Computed values

| Formula | Symmetry | Theory | Film's extinction coefficient k at 365 nm | Film's refractive index n at 365 nm |
|---|---|---|---|---|
| VSbO5 | C2/c, #15 | r2SCAN+U with the gap of HSE06, with independent particles | 0.00 | 2.22 |
| V3O10As | P-4m2, #115 | r2SCAN+U with the gap of HSE06, with independent particles | 0.05 | 2.52 |